Simulation summary

| formula | space group | case | method | remark | result |
|---|---|---|---|---|---|
| a Si vacancy near the interface of Al2O3 on 4H-SiC(0001) | - | 3.3 Å into the 4H-SiC from interface 1, the Si face, (0001), of 4H-SiC against Al2O3, at a site bonded to 4 C, Fermi level at the VBM of 4H-SiC, against Si | DFT-r2SCAN | one site in one model; the defect moves or rebonds away from this site; not checked against measurements | formation energy for a defect charge of +2 4.65 eV; formation energy for a defect charge of +1 5.65 eV; formation energy for a defect charge of 0 7.36 eV |
| a 6-layer stack of WS2 in AbA CaC BcB CaC AbA BcB stacking | - | sites lettered from the bottom, anions in capitals | HSE06 on r2SCAN+rVV10 geometries | not checked against measurements | VBM at Γ relative to the vacuum level above -5.595 eV; contribution of layer 1 from the bottom to the valence band maximum 2 %; contribution of layer 2 from the bottom to the valence band maximum 9 %; contribution of layer 3 from the bottom to the valence band maximum 17 %; contribution of layer 4 from the bottom to the valence band maximum 30 %; contribution of layer 5 from the bottom to the valence band maximum 32 % |
| monoclinic HfO2 | P21/c | Lu on Hf's site next to interstitial Cu, charge -1, spin 1/2, about C1 symmetry, nucleus: O with 4 Hf at 2.11 to 2.30 Å, 2.87 Å from the atom with the most spin | DFT-HSE06 | this charge is never the stable one | site-projected net spin of p character (PAW sphere) 0.032 electrons |
| initially bare MgO(100), with O replaced by 2 Cl at 5.7 per nm² | - | recoil ejection of Mg from the surface, kick along the outward normal to the Mg atom, which has 6 Mg-Cl bonds to the surface and lies 1.42 Å below the highest atom, 1.41 nm² cell at 0 K, one trajectory after a recoil of 11.52 eV | r2SCAN molecular dynamics | - | perpendicular kinetic energy E⊥ of Mg at 5.68 fs 11.06 eV; perpendicular kinetic energy E⊥ of Mg at 11.53 fs 10.20 eV; perpendicular kinetic energy E⊥ of Mg at 16.58 fs 9.53 eV; perpendicular kinetic energy E⊥ of Mg at 22.86 fs 8.46 eV; perpendicular kinetic energy E⊥ of Mg at 29.65 fs 6.78 eV; perpendicular kinetic energy E⊥ of Mg at 36.03 fs 5.31 eV |
| ZrF4 in the amorphous phase | - | reaction Zr(OCH3)3* + F* + CH3OH(g) → Zr(OCH3)4* + HF(g) at a top Zr atom (originally bonded to 6 F), 1.39 nm² cell | r2SCAN+rVV10 | not checked against measurements; a state may be metastable; one site of one small amorphous model | ligand uptake energy (negative = exothermic) 0.69 eV |
| Al7GaN8 | Cm | bismuth-for-aluminum substitution, an ordered alloy, on the 4b site with 4 N neighbours at a mean 1.89 Å | DD-RSH-CAM | - | Bi–N nearest-neighbour bond length for charge +2 2.06 angstrom; displacement of Bi from the lattice site in charge state +2 0.01 angstrom; Bi–N nearest-neighbour bond length for charge +1 2.15 angstrom; displacement of Bi from the lattice site in charge state +1 0.02 angstrom; Bi–N nearest-neighbour bond length for charge 0 2.20 angstrom; displacement of Bi from the lattice site in charge state 0 0.09 angstrom |
| pseudomorphic Si0.5Ge0.5 on Si(001) | - | Ge atom (bonded to 1 Si at 2.43 Å and 2 Ge at 2.46 to 2.61 Å; 2.0 Å from the defect's centre; 4.9 Å into the Si0.5Ge0.5 from the interface) at a Si vacancy (charge -1; spin moment 1 μB; 3.5 Å into the Si0.5Ge0.5 from the interface) in a stack | r2SCAN ΔSCF on HSE06 geometries | atoms' shifts narrowly missed their lab check; one small model of the interface; the mean of any spin-split line; includes a move of the unpaired electrons, which photoemission may not show | Ge 2p core-level shift (CLS) from the mean binding energy inside the Si0.5Ge0.5 in the absence of the defect -0.36 eV |
| reactant complex (RC) for the insertion reaction NiCl2 + SiF2 → Ni(SiClF2)Cl in the gas phase | - | triplet | ωB97X-D3(BJ) | - | ΔS(298 K, 1 bar) relative to separated reactants -144.6 J/(mol K); Ni–F bond length (additional bond between the reactants) 2.12 angstrom; Ni-F MBO (additional reactant–reactant bond) 0.24; Σq_Hirshfeld (atoms of reactant 1) 0.05 e; net spin population on the first reactant fragment 1.93 |